Computed values

V (space group Im-3m), Mo substituting for V, 1 in 32 by r2SCAN meta-GGA -> density of states within about 0.4 eV of the Fermi level 1.536 states/eV per atom
La2Pd6BSn (space group C2/m, no. 12), neutral Sn self-interstitial (Sn_i), periodic cell with 30 atoms by DFT (PBEsol) -> density of states within about 0.4 eV of the Fermi level 0.471 states/eV per atom
intermetallic Hf3Fe2In3 (space group P31m, no. 157), substitutional Zn impurity at the In site (ZnIn), 1/9 substitution by r2SCAN meta-GGA -> density of states within about 0.4 eV of the Fermi level 0.714 states/eV per atom
Al2In2N3P (space group Pm, no. 6), substitutional As impurity at the N site (AsN) (site 1 of 3), 1/12 substitution by BEEF-vdW -> density of states within about 0.4 eV of the Fermi level 0.042 states/eV per atom
Sn3Ge7Si2 (space group Cm), neutral Ge vacancy (site 2 of 7), 36-atom cell by DFT (PBEsol) -> density of states within about 0.4 eV of the Fermi level 0.202 states/eV per atom
barium silicide (BaSi2) (space group C2/m, no. 12) by r2SCAN meta-GGA (remark: doubtful: the average over energy may be far from the value at the Fermi level itself, and can even change the other way) -> density of states within about 0.4 eV of the Fermi level 0.359 states/eV per atom
WNb4C2N3 (space group P-6m2, no. 187), neutral Nb on the W site (NbW), periodic cell with 40 atoms by TM -> density of states within about 0.4 eV of the Fermi level 0.340 states/eV per atom
scandium hafnium oxide (Sc3HfO6) (space group P21/m, no. 11) by HSE06 hybrid DFT -> density of states within about 0.4 eV of the Fermi level 0.071 states/eV per atom
magnesium rhodium silicide (MgRh6Si4) (space group P-6m2, no. 187) by rSCAN -> density of states within about 0.4 eV of the Fermi level 0.367 states/eV per atom
intermetallic ZrAu5Ag2 (space group I4/mmm, no. 139) by DFT (PBEsol) -> density of states within about 0.4 eV of the Fermi level 0.392 states/eV per atom
β-Cr2N (space group P-31m), Mn substituting for Cr, 1 in 18 by r²SCAN+rVV10 (remark: doubtful: the cells may be in different spin or electronic states, so their differences needn't come from the stated change) -> density of states within about 0.4 eV of the Fermi level 0.583 states/eV per atom, net spin moment of the cell 11.48 μB
titanium sulfide (TiS) (space group P-6m2, no. 187), substitutional Sc impurity at the Ti site (ScTi), 1/18 substitution by GFN1-xTB (tight binding) -> density of states within about 0.4 eV of the Fermi level 2.570 states/eV per atom
tantalum tungsten vanadium sulfide (Ta2WVS8) (space group P3m1, no. 156), neutral vacancy on the S sublattice (v_S) (site 1 of 8), periodic cell with 36 atoms by rVV10 -> density of states within about 0.4 eV of the Fermi level 0.424 states/eV per atom, spin polarisation near the Fermi level -12.21 %, net spin moment of the cell 2.745 μB, largest spin moment on one atom 0.844 μB
CuGe3As4 (space group Pmn21) by r2SCAN meta-GGA -> density of states within about 0.4 eV of the Fermi level 0.346 states/eV per atom
calcium cobalt rhodium oxide (Ca3CoRhO6) (space group R-3c, no. 167), neutral Ca on the Co site (CaCo), periodic cell with 44 atoms by SCAN+rVV10 -> density of states within about 0.4 eV of the Fermi level 0.367 states/eV per atom, spin polarisation near the Fermi level -68.90 %, net spin moment of the cell 13 μB, largest spin moment on one atom 2.877 μB
intermetallic Ti2Pt9In (space group P4/mmm, no. 123) by optB88-vdW -> density of states within about 0.4 eV of the Fermi level 0.431 states/eV per atom
yttrium gold silicide (YAuSi) (space group P31m, no. 157) by HSE06 hybrid DFT -> density of states within about 0.4 eV of the Fermi level 0.136 states/eV per atom
NbRh (space group P4/mmm), W substituting for Nb, 6.25% W by r2SCAN meta-GGA -> density of states within about 0.4 eV of the Fermi level 0.775 states/eV per atom
CaIrZn2 (space group Cmcm) by HSEsol+SOC -> density of states within about 0.4 eV of the Fermi level 0.378 states/eV per atom
WRh3 (space group P63/mmc), Re substituting for W, 16.7% Re by r2SCAN meta-GGA -> density of states within about 0.4 eV of the Fermi level 0.744 states/eV per atom
TaZr7C4N4 (space group Pm, no. 6), substitutional Hf impurity at the Zr site (HfZr) (site 5 of 7), with 14.3% hafnium by r2SCAN meta-GGA -> density of states within about 0.4 eV of the Fermi level 0.288 states/eV per atom
intermetallic YCuAl (space group P31m, no. 157) by DFT-LDA -> density of states within about 0.4 eV of the Fermi level 0.602 states/eV per atom
intermetallic BaSr3Pd (space group Pm-3m, no. 221) by r²SCAN+SOC -> density of states within about 0.4 eV of the Fermi level 0.815 states/eV per atom
chromium iron gallium carbide (CrFe2GaC) (space group P4/mmm, no. 123), neutral Fe on the Cr site (FeCr), periodic cell with 30 atoms by r2SCAN meta-GGA -> density of states within about 0.4 eV of the Fermi level 0.675 states/eV per atom, spin polarisation near the Fermi level -32.20 %, net spin moment of the cell 38.8 μB, largest spin moment on one atom 2.255 μB